Calculated properties

Ga2Te3 (space group Cc) | r2SCAN+rVV10 | elastic constant (C11) 62.6 GPa | elastic constant (C12) 18.5 GPa | elastic constant (C13) 13.4 GPa | elastic constant (C22) 53.2 GPa | elastic constant (C23) 12.1 GPa | elastic constant (C33) 76.1 GPa
Ca2Mg3Au2Ga (space group Cm) | r2SCAN meta-GGA | elastic constant (C46) 5.0 GPa